DFT-r2SCAN predicts that gadolinium copper iodide (GdCu2I5) [C2/c, monoclinic] has a net magnetization of 0.88 μB per atom. DFT-HSE06 gives Lu2NaHF6 [C2, monoclinic] an atomic volume of 12.7 Å³ per atom. DFT-r2SCAN predicts that zirconium beryllium sulfide (Zr2Be2S) [P-6m2, hexagonal] has a net magnetization of 0.00 μB per atom. DFT-r2SCAN gives PdBa8Te5O24 [R3m, rhombohedral] a theoretical lowest direct bandgap of 1.02 eV.